Compound	Symmetry	Case	Theory	Result
As1 K3 Se3	P2$_1$3, cubic	-	r2SCAN+rVV10	elastic constant C$_{11}$ 29.6 GPa; elastic constant C$_{12}$ 10.4 GPa; elastic constant C$_{44}$ 8.4 GPa
Cs3 Np1 Se8 Y3	R$\bar{3}$m, rhombohedral	Np-237 Moessbauer spectrometry	r2SCAN+rVV10	Np isomer shift relative to NpAl$_2$ -1 mm/s
Ir2 Nb1 Sr1 Zr1	I$\bar{4}$m2, tetragonal	-	r2SCAN	real dielectric function ε$_1$(633 nm) 4.7; ε$_2$ at 633 nm 13
La3 Pd2 Zn9	Immm, orthorhombic	-	r2SCAN	formation energy per atom -0.47 eV per atom